Computed values

a C vacancy near the interface of SiO2 on 4H-SiC(1-100), 0.2 Å into the 4H-SiC from interface 1, at a site bonded to 1 O + 3 Si by hybrid DFT (HSE06) (remark: one site in one model; the defect moves or rebonds away from this site; its rebonding leaves an atom further out short of a bond; this method missed its lab check) -> +1/0 trap level above the valence band edge of 4H-SiC 1.49 eV, +1/0 transition level below the CBM of 4H-SiC 1.64 eV, defect level (+1/0) above EV of a-SiO₂ 3.64 eV, depth of the (+1/0) defect level below the conduction band edge of amorphous SiO₂ 3.83 eV